Within scalar-relativistic r2SCAN, an isolated He⁰–Hg⁰ atom pair (μ < 0 if Hg is δ−, lowest-energy electronic solution found) is found to have a dipole moment μ at an interatomic distance of 1.4 Å of -3.23 D, a dipole moment μ at an interatomic distance of 1.5 Å of -2.84 D, a dipole moment μ at an interatomic distance of 1.6 Å of -2.47 D, a dipole moment μ at an interatomic distance of 1.8 Å of -1.81 D, a dipole moment μ at an interatomic distance of 2 Å of -1.28 D and a dipole moment μ at an interatomic distance of 2.2 Å of -0.89 D. Within DFT (LDA), polar orthorhombic (Pca21) HfO2 ((101) film, +1% biaxial strain, single domain, axis 1 = long axis, axis 3 ∥ P (fluorite reference)) (remark: not checked against measurements) is found to have an elastic modulus C11 of 410 GPa, an elastic modulus C22 of 420 GPa, an elastic modulus C33 of 401 GPa, an elastic modulus C23 of 136 GPa, an elastic modulus C13 of 126 GPa and an elastic modulus C12 of 157 GPa.